Simulation summary

* reactant complex of the gas-phase abstraction Ru(cymene)(chd) + OH → Ru(cyclo[C(CH(CH3)2)CHCHC(CH2)CHCH])(chd) + H2O, doublet; chd: 1,3-cyclohexadiene, cymene: p-cymene: PBE0-D3(BJ)//ωB97X-D3(BJ) (remark: not checked against measurements) ΔH_298 with respect to the isolated reactants -130.2 kJ mol⁻¹
* B-doped Si3Ge (P-4m2, 0.694% of Si sites substituted, 2.5×10²⁰ cm⁻³), ordered alloy, periodic array of neutral dopants, site beside 4 Si, at the undoped r2SCAN lattice, site symmetry -42m: r²SCAN (remark: not checked against measurements; another form is close in energy, and other methods may prefer it) mean NN distance d_NN of B 2.090 Å, distance of B from the ideal lattice position 0.00 Å, average first-nearest-neighbor (1NN) distance at the host site prior to substitution 2.362 Å, direction-averaged linear strain of the lattice at zero stress -0.155 %, relative change in lattice parameter c on relaxing the cell -0.118 %, linear strain transverse to c on releasing the cell constraint -0.173 %